We ran MS-PBEl on a neutral Hf vacancy (V_Hf) (site 3 of 3) in monoclinic Ta₂Hf₃S₂Se₈ in Cm, No. 8 (30-atom cell, μi = μi(pure element)) (remark: doubtful: it includes the strain energy of another functional's geometry) and found that its defect formation energy is 5.31 eV.
When neutral H at an interstitial site (Hᵢ) in monoclinic Ga₉Fe₁₃ in C2/m, No. 12 (Fe-rich environment, 44 atoms per supercell) is calculated with PBEsol, the defect formation energy is 0.33 eV.